DFT results

hydroxylated (101) face of α-cristobalite SiO2 with 4.9 OH nm⁻² present as single silanols, gain peak (mostly the O-H stretch of OH bonded to Si) in the infrared difference spectrum (after less before, reacting groups only, field normal to the surface, 20 cm-1 line width) of the step In-O-H* + HfCl4 → In-O-HfCl3* + HCl (earlier: InMe3 binds at O-H and loses Me as CH4, then H2O replaces the grafted group's Me with OH, releasing CH4 (twice)), 1.6 nm² per periodic cell
functional: r2SCAN+rVV10
remark: not checked against measurements; the product may have lower forms
gain in integrated IR intensity per cell, taken as that of one line of matching height: 20 km/mol